Task: estimate the PBE+D3(BJ) result for Br substituting for S in Ga4Se3S in P3m1 (1 in 4) (remark: doubtful: the moment doesn't fit the electron count, so bands are partly filled on this k-mesh).
Answer: net spin moment of the cell 0.556 μB and largest spin moment on one atom 0.029 μB

Task: estimate the PBE+D3(BJ) result for neutral H at an interstitial site (H_i) in Cs3SbAsI9 in #156 (28-atom simulation cell) (remark: doubtful).
Answer: net spin moment of the cell 0.333 μB and largest spin moment on one atom 0.114 μB

Task: estimate the GGA-PBE result for a Ta substitutional on Hf (TaHf) in HfSSe in #156 (sublattice concentration 1/9) (remark: doubtful).
Answer: net spin moment of the cell 0.213 μB and largest spin moment on one atom 0.096 μB

Q: What does GGA-PBEsol give for a Ge substitutional on N (GeN) (site 2 of 2) in β-Sn3N4 (sublattice concentration 1/16) (remark: doubtful)?
A: The net spin moment of the cell is 0.328 μB and the largest spin moment on one atom is 0.016 μB.

Task: estimate the GGA-PBE result for In substituting for Pb (site 2 of 4) in Pb6SSe5 in P2/m (8.33% In) (remark: doubtful).
Answer: net spin moment of the cell 0.204 μB and largest spin moment on one atom 0.046 μB

Task: estimate the GGA-PBE result for a Cl substitutional on O (ClO) in zircon-type ZrSiO4 (sublattice concentration 1/24) (remark: doubtful).
Answer: net spin moment of the cell 0.998 μB

Q: What does LDA give for a neutral vacancy on the O sublattice (VO) (site 3 of 3) in Cd5ZnO6 in #164 (36-atom simulation cell) (remark: doubtful)?
A: The net spin moment of the cell is 0.100 μB and the largest spin moment on one atom is 0.008 μB.

Q: What does GGA-PBEsol give for a neutral vacancy on the In sublattice (VIn) (site 1 of 3) in In5Al2N7 in #5 (28-atom simulation cell)?
A: The net spin moment of the cell is 3 μB and the largest spin moment on one atom is 0.464 μB.

Q: What does LDA give for a neutral vacancy on the Ga sublattice (VGa) (next to 3 As and 1 P) in Ga3AlP3As in #156 (32-atom simulation cell) (remark: doubtful: the moment doesn't fit the electron count, so bands are partly filled on this k-mesh)?
A: The net spin moment of the cell is 1.107 μB and the largest spin moment on one atom is 0.511 μB.

Task: estimate the r²SCAN result for a N substitutional on O (NO) (site 3 of 3) in Ta2O5 in #65 (+1.5% biaxial strain in the (001) plane, 1/20 doping).
Answer: net spin moment of the cell 1 μB and largest spin moment on one atom 0.628 μB

Task: estimate the GGA-PBE result for a neutral Al vacancy in alpha-NaAlO2 in R-3m (under +1.2% of biaxial strain in the (0001) plane (on the ordered crystal's own axes), 28-atom cell).
Answer: net spin moment of the cell 3 μB and largest spin moment on one atom 0.242 μB

Q: What does LDA give for a vanadium substitutional on Zr in TiZrS3Se in #156 (sublattice concentration 1/4) (remark: doubtful: the moment doesn't fit the electron count, so bands are partly filled on this k-mesh)?
A: The net spin moment of the cell is 0.784 μB and the largest spin moment on one atom is 0.725 μB.

Task: estimate the BLYP result for a neutral vacancy on the F sublattice (VF) (next to 1 Na and 1 Zr) in Na3ZrF8 in #63 (24-atom simulation cell).
Answer: net spin moment of the cell 1 μB and largest spin moment on one atom 0.419 μB

Q: What does LDA give for an As substitutional on Te (AsTe) in ordered MoS1.5Te0.5 in #156 (sublattice concentration 1/4) (remark: doubtful)?
A: The net spin moment of the cell is 0.000 μB and the largest spin moment on one atom is 0.000 μB.

Task: estimate the r²SCAN result for a Sn substitutional on Nb (Sn_Nb) in NbVO5 in #8 (sublattice concentration 1/4) (remark: doubtful).
Answer: net spin moment of the cell 0.335 μB and largest spin moment on one atom 0.058 μB

Task: estimate the r²SCAN result for a neutral vacancy on the Bi sublattice (VBi) (site 1 of 3) in a sheet of Bi3SbTe6 (20-atom simulation cell) (remark: doubtful).
Answer: net spin moment of the cell 0.333 μB and largest spin moment on one atom 0.080 μB

Q: What does r²SCAN give for a Mo substitutional on vanadium (Mo_V) in CaV2O6 in #12 (doped with 25% molybdenum)?
A: The net spin moment of the cell is 1 μB and the largest spin moment on one atom is 0.395 μB.

Task: estimate the GGA-PBEsol result for a neutral vacancy on the Nb sublattice (VNb) (site 2 of 2) in NaLiNb2O6 in #146 (40-atom simulation cell).
Answer: net spin moment of the cell 1 μB and largest spin moment on one atom 0.261 μB

Q: What does GGA-PBEsol give for a Pb substitutional on Na (PbNa) (site 2 of 3) in Na2TaO3 in #12 (sublattice concentration 1/12)?
A: The net spin moment of the cell is 1 μB and the largest spin moment on one atom is 0.063 μB.

Q: What does GGA-PBEsol give for a neutral vacancy on the Ga sublattice (VGa) (site 3 of 3) in ScGa3Al2N6 in #8 (36-atom simulation cell) (remark: doubtful: the moment doesn't fit the electron count, so bands are partly filled on this k-mesh)?
A: The net spin moment of the cell is 2.017 μB and the largest spin moment on one atom is 0.432 μB.

Task: estimate the LDA result for an In substitutional on Ti (InTi) in TiO2 in #139 (doped with 25% indium) (remark: doubtful: the moment doesn't fit the electron count, so bands are partly filled on this k-mesh).
Answer: net spin moment of the cell 0.866 μB and largest spin moment on one atom 0.152 μB

Q: What does GGA-PBE give for a N substitutional on C (NC) (site 8 of 8) in SiC4 in #160 (sublattice concentration 1/32) (remark: doubtful)?
A: The net spin moment of the cell is 0.125 μB and the largest spin moment on one atom is 0.005 μB.

Q: What does GGA-PBEsol give for a neutral Sb-on-Zn antisite in ZnSnSb2 in I-42d (32-atom cell) (remark: doubtful)?
A: The net spin moment of the cell is 0.272 μB and the largest spin moment on one atom is 0.022 μB.

Task: estimate the rev-vdW-DF2 result for a Co substitutional on Si (CoSi) (next to 4 Ge) in ordered Si0.5Ge0.5 in #38 (biaxial ε∥ = -1.2% in (100) ({110} in cubic indices), 1/16 substitution) (remark: doubtful: the moment doesn't fit the electron count, so bands are partly filled on this k-mesh).
Answer: net spin moment of the cell 0.659 μB and largest spin moment on one atom 0.476 μB